Computed values

amorphous Al2O3 with 7.2×10¹⁴ OH/cm², dicarbonyl(methylcyclopentadienyl)(nitrosyl)molybdenum adsorbed on a full inhibitor layer of bis(dimethylamino)dimethylsilane (bound by SiMe2(NMe2)2 + H* → SiC4H12N* + C2H7N; 1.8 per nm²), less one molecule per cell,, lateral cell area 1.11 nm², under 10 Pa of gas / transition-state theory on r²SCAN+rVV10 (remark: not checked against measurements; one patch of a glass that a learned potential made; the slab has a lower form; with estimated vibrations) / log10 of the equilibrium fractional coverage by the intact molecule, ignoring reactions (250 °C): -5.2
amorphous TiO2 with 4.1 OH per nm², MoF6 adsorbed, 1.46 nm² cell, gas at 10 Pa / transition-state theory on r²SCAN+rVV10 (remark: not checked against measurements; one patch of a glass that a learned potential made) / log10 of the equilibrium fractional coverage by the intact molecule, ignoring reactions (250 °C): -5.0
methylated amorphous SiO2 as a model for SiOCH, with 2.8 Si–CH3 nm⁻² and 1.4 OH nm⁻², tricarbonyl(1,3-cyclohexadiene)ruthenium adsorbed on a full inhibitor layer of butylphosphonic acid (bound by BuPO3H2 + OH* → PC4H10O3* + H2O; 0.7 per nm²), lateral cell area 1.45 nm², under 10 Pa of gas / transition-state theory on rev-vdW-DF2//r²SCAN+rVV10 (remark: not checked against measurements; one patch of a glass that a learned potential made; the slab may have a lower form; with estimated vibrations) / log10 of the equilibrium fractional coverage by the intact molecule, ignoring reactions (250 °C): -9.2
NH2/NH-terminated amorphous Si3N4 (4.3 NH2/nm², 4.3 NH/nm²), RuO4 adsorbed on a full inhibitor layer of trichloro(propyl)silane (bound by Si(nPr)Cl3 + H* → SiC3H7Cl2* + HCl; 2.6 per nm²), less one molecule per cell,, lateral cell area 1.16 nm², under 10 Pa of gas / transition-state theory on optB88-vdW//r²SCAN+rVV10 (remark: not checked against measurements; one patch of a glass that a learned potential made; the slab has a lower form; with estimated vibrations) / log10 of the equilibrium fractional coverage by the intact molecule, ignoring reactions (250 °C): -6.3
amorphous HfO2 with 6.7×10¹⁴ OH/cm², (cyclopentadienyl)tris(dimethylamido)hafnium adsorbed on a full inhibitor layer of ethanethiol (bound by EtSH + OH* → C2H5S* + H2O; 3.3 per nm²), less one molecule per cell,, lateral cell area 1.19 nm², under 10 Pa of gas / transition-state theory on optB88-vdW//r²SCAN+rVV10 (remark: not checked against measurements; one patch of a glass that a learned potential made; with estimated vibrations) / log10 of the equilibrium fractional coverage by the intact molecule, ignoring reactions (250 °C): -1.7
clean W(110) surface, bis(tert-butylimido)bis(dimethylamido)molybdenum adsorbed on a full inhibitor layer of aniline (bound by aniline → C6H6N* + ½ H2; 2.0 per nm²), lateral cell area 1.48 nm², under 10 Pa of gas / transition-state theory on rev-vdW-DF2//r²SCAN+rVV10 (remark: not checked against measurements; with estimated vibrations) / log10 of the equilibrium fractional coverage by the intact molecule, ignoring reactions (250 °C): -7.5
clean Mo(110) surface, (cyclopentadienyl)indium adsorbed, lateral cell area 1.12 nm², under 10 Pa of gas / transition-state theory on optB88-vdW//r²SCAN+rVV10 (remark: not checked against measurements; the adsorbed molecule has a nearly broken bond) / log10 of the equilibrium fractional coverage by the intact molecule, ignoring reactions (250 °C): 0.0
clean Cu(111) surface, methanethiol adsorbed, lateral cell area 0.88 nm², under 10 Pa of gas / transition-state theory on r²SCAN+rVV10 / log10 of the equilibrium fractional coverage by the intact molecule, ignoring reactions (250 °C): -4.1
clean (100) surface of TiN, H2 adsorbed on a full inhibitor layer of hexamethyldisilazane (bound by SiMe3(NHSiMe3) → Si2C6H18N* + ½ H2; 1.7 per nm²), lateral cell area 1.78 nm², under 10 Pa of gas / transition-state theory on r²SCAN+rVV10 (remark: this method missed its lab check on layers' densities and losses) / log10 of the equilibrium fractional coverage by the intact molecule, ignoring reactions (250 °C): -6.5
clean Ru(0001) surface, (ethylcyclopentadienyl)(pyrrolyl)ruthenium adsorbed on a full inhibitor layer of acetylacetone (enol) (bound by Hacac → C5H7O2* + ½ H2; 2.5 per nm²), lateral cell area 1.57 nm², under 10 Pa of gas / transition-state theory on optB88-vdW//r²SCAN+rVV10 (remark: not checked against measurements; with estimated vibrations) / log10 of the equilibrium fractional coverage by the intact molecule, ignoring reactions (250 °C): -4.1
Si(100)-p(2×2) (bare surface, buckled dimers), SiH3Cl adsorbed, lateral cell area 1.18 nm², under 10 Pa of gas / transition-state theory on HSE06-D3(BJ)//r²SCAN+rVV10 (remark: not checked against measurements) / log10 of the equilibrium fractional coverage by the intact molecule, ignoring reactions (250 °C): -5.9
(3 NH2 + 1 NH3) per 4 top Al atoms on AlN(0001), dimethylbis(methylcyclopentadienyl)hafnium adsorbed, lateral cell area 1.00 nm², under 10 Pa of gas / transition-state theory on rev-vdW-DF2//r²SCAN+rVV10 (remark: not checked against measurements; the polar slab has an unscreened field) / log10 of the equilibrium fractional coverage by the intact molecule, ignoring reactions (250 °C): -8.1
Cu2O(100) surface bearing 5.6 bridging OH groups per nm², representing the native oxide of copper, bis(ethylcyclopentadienyl)ruthenium adsorbed on a full inhibitor layer of butylphosphonic acid (bound by BuPO3H2 + OH* → PC4H10O3* + H2O; 5.6 per nm²), lateral cell area 1.43 nm², under 10 Pa of gas / transition-state theory on r²SCAN+rVV10 (remark: not checked against measurements; crowded by its periodic images; with estimated vibrations) / log10 of the equilibrium fractional coverage by the intact molecule, ignoring reactions (250 °C): -10.4